Simulation summary

Within RPBE on r2SCAN geometries, dissolved Ga in RhSi (Pnma) (rich limits set by the pure elements or spontaneous vacancies, ignoring other compounds) (remark: the same calculation in r2SCAN missed its lab check) is found to have an equilibrium activation energy for diffusion by the Si vacancy mechanism, relative to its most stable site (Rh-rich limit) of 1.97 eV and an equilibrium Ea for Si-vacancy-assisted diffusion from the ground-state site, Si-rich of 3.55 eV. Within PBEsol on r2SCAN geometries, lithium impurity atoms dissolved in NbSi₂ (niobium disilicide) (P6₂22, hexagonal) (rich limits from the elemental reference phases or the onset of spontaneous vacancy formation, neglecting secondary compound phases) (remark: the same calculation in r2SCAN missed its lab check) is found to have an equilibrium activation energy for diffusion by the Si vacancy mechanism, relative to its most stable site (Nb-rich limit) of 2.54 eV and an equilibrium Ea for Si-vacancy-assisted diffusion from the ground-state site, Si-rich of 4.41 eV.